According to scalar-relativistic Hartree-Fock, the As–Sn pair (neutral atoms, isolated) (lowest electronic state found, classical scattering, repulsive part of the potential, vs. center-of-mass energy) (remark: not checked against measurements) has a momentum transfer cross-section σmt at a collision energy of 100 eV of 4.70 Å², a momentum transfer cross-section σmt at a collision energy of 300 eV of 3.00 Å², a momentum transfer cross-section σmt at a collision energy of 1000 eV of 1.68 Å² and a momentum transfer cross-section σmt at a collision energy of 3000 eV of 0.876 Å².